monoclinic (P21/c) ZrO2 with Al on 6.25% of the cation sites and compensating vacancies on 1.56% of the O sites, stress-free, one quasi-random Zr30Al2O63 cell by HSE06 (remark: not checked against measurements) -> shortest pseudocubic lattice parameter 5.144 Å, length of the middle pseudocubic axis 5.159 Å, longest cell edge in the pseudocubic setting 5.322 Å
tetragonal (P42/nmc) Hf0.5Zr0.5O2 with Ba on 6.25% of the cation sites and compensating vacancies on 3.12% of the O sites, stress-free, one quasi-random Hf15Zr15Ba2O62 cell by LDA (remark: not checked against measurements; the tetragonal cell is distorted, and is tetragonal only on average) -> shortest pseudocubic lattice parameter 5.068 Å, length of the middle pseudocubic axis 5.088 Å, longest cell edge in the pseudocubic setting 5.136 Å
oxygen-deficient, lanthanum-doped ZrO2 in the tetragonal P42/nmc structure (compensating vacancies on 1.56% of O sites, dopants on 6.25% of cation sites and filling one by one the adjacent cation layers stacked along b of the polar cell), stress-free, Zr30La2O63 cell by LDA (remark: not checked against measurements) -> shortest pseudocubic lattice parameter 5.075 Å, length of the middle pseudocubic axis 5.096 Å, longest cell edge in the pseudocubic setting 5.100 Å
polar orthorhombic ZrO2 (space group 29) with a cation-site Ge fraction of 6.25%, clamped to the polar phase's (111) plane at +1% biaxial strain, in its own lowest orientation, one quasi-random Zr30Ge2O64 cell by r2SCAN+rVV10 (remark: not checked against measurements) -> shortest pseudocubic lattice parameter 5.051 Å, length of the middle pseudocubic axis 5.075 Å, longest cell edge in the pseudocubic setting 5.328 Å
tetragonal (P42/nmc) phase of Hf0.5Zr0.5O2 doped with Ba on 6.25% of cation sites, with 3.12% of the O sites vacant for charge compensation, clamped to the polar phase's (111) plane at +2% biaxial strain, in its own lowest orientation, one quasi-random Hf15Zr15Ba2O62 cell by r²SCAN (remark: not checked against measurements; the tetragonal cell is distorted, and is tetragonal only on average) -> shortest pseudocubic lattice parameter 5.162 Å, length of the middle pseudocubic axis 5.192 Å, longest cell edge in the pseudocubic setting 5.269 Å
polar orthorhombic ZrO2 (space group 29) with a cation-site Ce fraction of 6.25%, clamped to the polar phase's (111) plane at -1% biaxial strain, in its own lowest orientation, one quasi-random Zr30Ce2O64 cell by PBEsol (remark: not checked against measurements) -> shortest pseudocubic lattice parameter 5.063 Å, length of the middle pseudocubic axis 5.088 Å, longest cell edge in the pseudocubic setting 5.246 Å
tetragonal (P42/nmc) phase of ZrO2 doped with Sr on 6.25% of cation sites, with 3.12% of the O sites vacant for charge compensation, clamped to the polar phase's (001) plane at 0% biaxial strain, in its own lowest orientation, one quasi-random Zr30Sr2O62 cell by PBEsol (remark: not checked against measurements; the tetragonal cell is distorted, and is tetragonal only on average) -> shortest pseudocubic lattice parameter 5.056 Å, length of the middle pseudocubic axis 5.120 Å, longest cell edge in the pseudocubic setting 5.279 Å
antipolar orthorhombic (Pbca) ZrO2 doped with 6.25 cat.% Gd, charge-compensated by oxygen vacancies on 1.56% of the O sites, clamped to the polar phase's (111) plane at +1% biaxial strain, in its own lowest orientation, one quasi-random Zr30Gd2O63 cell by r²SCAN (remark: not checked against measurements) -> shortest pseudocubic lattice parameter 5.096 Å, length of the middle pseudocubic axis 5.152 Å, longest cell edge in the pseudocubic setting 5.303 Å
Hf0.5Zr0.5O2 in the centrosymmetric, antipolar orthorhombic Pbca structure, clamped to the polar phase's (001) plane at +1% biaxial strain, in its own lowest orientation, one quasi-random Hf16Zr16O64 cell by PBEsol (remark: not checked against measurements) -> shortest pseudocubic lattice parameter 4.969 Å, length of the middle pseudocubic axis 5.085 Å, longest cell edge in the pseudocubic setting 5.295 Å
monoclinic (P21/c) HfO2 with Si on 6.25% of the cation sites, clamped to the polar phase's (001) plane at -1% biaxial strain, in its own lowest orientation, one quasi-random Hf30Si2O64 cell by r2SCAN+rVV10 (remark: not checked against measurements; the monoclinic phase is strongly distorted) -> shortest pseudocubic lattice parameter 4.938 Å, length of the middle pseudocubic axis 5.217 Å, longest cell edge in the pseudocubic setting 5.360 Å
O-deficient Ge-doped monoclinic ZrO2 (P21/c), 6.25% of cations replaced by Ge and 3.12% of O sites vacant without charge compensation, stress-free, one quasi-random Zr30Ge2O62 cell by r2SCAN+rVV10 (remark: not checked against measurements) -> shortest pseudocubic lattice parameter 5.136 Å, length of the middle pseudocubic axis 5.207 Å, longest cell edge in the pseudocubic setting 5.323 Å
non-polar orthorhombic (Pbcn) HfO2 with uncompensated vacancies on 3.12% of the O sites, stress-free, Hf32O62 cell by r2SCAN+rVV10 (remark: not checked against measurements) -> shortest pseudocubic lattice parameter 4.917 Å, length of the middle pseudocubic axis 5.183 Å, longest cell edge in the pseudocubic setting 5.673 Å
antipolar Pbca polymorph of ZrO2 co-substituted with gallium (3.12% of metal sites) and scandium (3.12% of metal sites) and compensated by oxygen vacancies (1.56% of oxygen sites), stress-free, one quasi-random Zr30GaScO63 cell by LDA (remark: not checked against measurements) -> shortest pseudocubic lattice parameter 4.982 Å, length of the middle pseudocubic axis 5.032 Å, longest cell edge in the pseudocubic setting 5.196 Å
m-phase HfO2 (P21/c) with a cerium content of 12.5% of all cations, clamped to the polar phase's (111) plane at +2% biaxial strain, in its own lowest orientation, one quasi-random Hf28Ce4O64 cell by r2SCAN+rVV10 (remark: not checked against measurements) -> shortest pseudocubic lattice parameter 5.002 Å, length of the middle pseudocubic axis 5.140 Å, longest cell edge in the pseudocubic setting 5.343 Å
HfO2 with the monoclinic P21/c structure, In acceptors on 12.5% of the cation sublattice, O-site vacancies (3.12%) providing charge compensation, stress-free, one quasi-random Hf28In4O62 cell by LDA (remark: not checked against measurements) -> shortest pseudocubic lattice parameter 5.085 Å, length of the middle pseudocubic axis 5.127 Å, longest cell edge in the pseudocubic setting 5.247 Å
HfO2 with the monoclinic P21/c structure, Gd acceptors on 6.25% of the cation sublattice, O-site vacancies (1.56%) providing charge compensation, clamped to the polar phase's (111) plane at 0% biaxial strain, in its own lowest orientation, one quasi-random Hf30Gd2O63 cell by LDA (remark: not checked against measurements; the monoclinic phase is strongly distorted) -> shortest pseudocubic lattice parameter 5.042 Å, length of the middle pseudocubic axis 5.127 Å, longest cell edge in the pseudocubic setting 5.306 Å
tetragonal (P42/nmc) Hf0.5Zr0.5O2 with Gd on 6.25% of the cation sites and compensating vacancies on 1.56% of the O sites, clamped to the polar phase's (111) plane at +1% biaxial strain, in its own lowest orientation, one quasi-random Hf15Zr15Gd2O63 cell by r²SCAN (remark: not checked against measurements; the tetragonal cell is distorted, and is tetragonal only on average) -> shortest pseudocubic lattice parameter 5.118 Å, length of the middle pseudocubic axis 5.131 Å, longest cell edge in the pseudocubic setting 5.234 Å
monoclinic (P21/c) ZrO2 with Al on 12.5% of the cation sites, Ge on 6.25% of the cation sites and compensating vacancies on 3.12% of the O sites, stress-free, one quasi-random Zr26Al4Ge2O62 cell by LDA (remark: not checked against measurements) -> shortest pseudocubic lattice parameter 5.048 Å, length of the middle pseudocubic axis 5.087 Å, longest cell edge in the pseudocubic setting 5.227 Å
monoclinic P21/c ZrO2 co-doped with Y (12.5%) and Ta (12.5%) on the cation sublattice, stress-free, one quasi-random Zr24Y4Ta4O64 cell by LDA (remark: not checked against measurements) -> shortest pseudocubic lattice parameter 5.091 Å, length of the middle pseudocubic axis 5.198 Å, longest cell edge in the pseudocubic setting 5.234 Å
antipolar orthorhombic (Pbca) ZrO2 doped with 18.8 cat.% La, charge-compensated by oxygen vacancies on 4.69% of the O sites, stress-free, one quasi-random Zr26La6O61 cell by PBEsol (remark: not checked against measurements) -> shortest pseudocubic lattice parameter 5.167 Å, length of the middle pseudocubic axis 5.183 Å, longest cell edge in the pseudocubic setting 5.281 Å
tetragonal (P42/nmc) phase of Hf0.5Zr0.5O2 doped with Y on 6.25% of cation sites, with 1.56% of the O sites vacant for charge compensation, clamped to the polar phase's (001) plane at 0% biaxial strain, in its own lowest orientation, one quasi-random Hf15Zr15Y2O63 cell by LDA (remark: not checked against measurements; the tetragonal cell is distorted, and is tetragonal only on average) -> shortest pseudocubic lattice parameter 5.012 Å, length of the middle pseudocubic axis 5.043 Å, longest cell edge in the pseudocubic setting 5.207 Å
P42/nmc-phase Hf0.75Zr0.25O2 (tetragonal), stress-free, one quasi-random Hf24Zr8O64 cell by LDA -> shortest pseudocubic lattice parameter 5.010 Å, length of the middle pseudocubic axis 5.010 Å, longest cell edge in the pseudocubic setting 5.104 Å
antipolar orthorhombic (Pbca) HfO2 with Ti on 6.25% of the cation sites, clamped to the polar phase's (111) plane at +2% biaxial strain, in its own lowest orientation, one quasi-random Hf30Ti2O64 cell by LDA (remark: not checked against measurements) -> shortest pseudocubic lattice parameter 4.982 Å, length of the middle pseudocubic axis 5.024 Å, longest cell edge in the pseudocubic setting 5.207 Å
tetragonal (P42/nmc) Hf0.5Zr0.5O2 with Ga on 12.5% of the cation sites and Ta on 12.5% of the cation sites, stress-free, one quasi-random Hf12Zr12Ga4Ta4O64 cell by r²SCAN (remark: not checked against measurements; the tetragonal cell has distorted in this method) -> shortest pseudocubic lattice parameter 5.030 Å, length of the middle pseudocubic axis 5.037 Å, longest cell edge in the pseudocubic setting 5.305 Å